{"compound": "luzonite AlGa₃As₄", "space_group": "P4̄3m", "system": "F_As defect, an ordered alloy, with the pure elements as reservoirs", "method": "HSE06 hybrid DFT", "remark": "not checked against measurements", "midgap formation energy [eV]": -1.11, "favoured charge state with the Fermi energy at the middle of the band gap [e]": 0.00, "ΔEf(q = +2) with the Fermi energy at the VBM [eV]": -2.57, "ΔEf(q = 0) with the Fermi energy at the VBM [eV]": -1.11, "ΔEf(q = -2) with the Fermi energy at the VBM [eV]": 1.79}
{"compound": "Zn2SnO4", "space_group": "P4122", "system": "Cd on Zn's site, on the 4c site with 4 O neighbours at a mean 1.99 Å, with the pure elements as reservoirs", "method": "rev-vdW-DF2 with HSE06 band edges", "remark": "not checked against measurements", "midgap formation energy [eV]": 0.95, "favoured charge state with the Fermi energy at the middle of the band gap [e]": 0.00}